First-principles data

formula & space group & system & theory & remark & result \\
\hline
Mo2Si3C5 & Cm & neutral Mo vacancy defect, 30-atom simulation cell & GAM & doubtful: the average over energy may be far from the value at the Fermi level itself, and can even change the other way & density of states within about 0.4 eV of the Fermi level 0.408 states/eV per atom \\
Ba4AsP & P4/mmm & (101) surface, 8.8-Å-thick slab & DFT (r2SCAN) & - & ionization potential 1.86 eV \\